Computed values

crystal & system & theory & remark & result \\
\hline
amorphous InGaZnO4 (cooled at 270 K/ps) & O atom (bonded to 3 In; 2.74 Å from the defect) at an O vacancy holding two H (charge 0; as two H on metals; the missing O was bonded to 2 In, 1 Ga and 1 Zn; nearest metals Ga at 1.8 Å, In at 2.2 Å, In at 2.3 Å, Zn at 2.3 Å and In at 3.6 Å) & HSE06 on r²SCAN geometries & such values missed their lab check; a learned potential made the glass & C_Q(¹⁷O) -4.11 MHz \\
gaseous CCl2I & name: dichloroiodomethyl radical & ωB97M-V without VV10//ωB97X-D3(BJ) & - & electric dipole moment 0.48 D \\
alpha-Al$_2$O$_3$ & Rh$_{Al}$, uncharged defects, concentration 1×10^20 cm^-3 & PBEsol (partly with r²SCAN force constants) + T-matrix and Boltzmann transport & the same calculation in r2SCAN missed its lab check & avg. phonon-defect scattering rate (ΔM only, f = 2 THz) 0.84 ns⁻¹; avg. phonon-defect scattering rate (ΔM only, f = 3 THz) 7.0 ns⁻¹; avg. phonon-defect scattering rate (ΔM only, f = 4 THz) 55 ns⁻¹; avg. phonon-defect scattering rate (ΔM only, f = 6 THz) 150 ns⁻¹; avg. phonon-defect scattering rate (ΔM only, f = 8 THz) 74 ns⁻¹; avg. phonon-defect scattering rate (ΔM only, f = 12 THz) 38 ns⁻¹ \\
a shorted capacitor of wurtzite Al0.67Sc0.33N (0001) on Ti-ended TiN(111) and under Ru(0001) & 8 cation planes thick, ordered alloy with zigzag chains of the rarer cation, rock-salt TiN and hcp Ru strained to fit the film, abrupt single-domain model & LDA on r²SCAN+rVV10 geometries & not checked against measurements; the bottom electrode is strained by up to 5.6% & shift in the average of the top and bottom electron barriers on switching the polarization from down to up -0.42 eV; energy difference between polarization states (up minus down) -1.53 J/m^2 \\
Ag guest atoms at the symmetric (10-11)[1-210] tilt boundary of hcp Ru & taking the place of ruthenium atoms, 7.6 solute atoms per square nanometre & r²SCAN + Landauer transport & this method missed its lab check on pure metals' clean boundaries; may not be converged & ΔRA relative to the clean boundary 0.383 fΩ m²; specific resistance 0.667 fΩ m²; mean reflection coefficient for electrons 52.0 %; Landauer G/A 0.7799 ×10¹⁵ S/m² \\
perovskite SrTiO3 & (001) film at +3% biaxial strain, space group Ima2, pseudocubic axes a ≤ b & DFT (PBEsol) & not checked against measurements; the cell is polar, so this may be a frozen ferroelectric's response; omits the quantum motion that keeps real SrTiO3 non-polar & polarization estimated from nominal ionic charges 31.9 μC cm⁻² \\
oxygen vacancy near the Al$_2$O$_3$/Si(001) interface & in amorphous Al$_2$O$_3$, 6.7 Å from interface 1 (Al$_2$O$_3$ on the top Si(001) surface), site bonded to 3 Al & HSE06 hybrid DFT & one site in one model; a metastable level; includes a wider rearrangement of the stack; not converged with the cell's size; a lower structure may be missing; this method missed its lab check; includes rebonding & ΔQ = (Σ m$_i$ ΔR_i²)^½ between charge states +2 and +1 10.0 amu^½ Å \\
clean copper (111) surface & reaction AlMe3 → AlMe2* + Me* (AlMe3 = trimethylaluminium) at a full inhibitor layer of acetic acid (bound by AcOH → C2H3O2* + ½ H2; 6.7 per nm²), 1.48 nm² surface unit cell & r²SCAN+rVV10 & not checked against measurements; from a constrained structure, not a true saddle; the inhibitors move aside, over an unknown barrier & energy of the transition state with respect to the separated reactants -0.15 eV; barrier height measured from the adsorbed state 0.23 eV; ΔE$_{TS}$, inhibited minus uninhibited surface, each at its best site 0.77 eV \\